DFT results

[PBE+D3] Sn3GeO8 (P2), Ga substituting for Sn (site 1 of 3), 1 in 6 (remark: doubtful: it includes the strain energy of another functional's geometry): ΔE_sub = 1.08 eV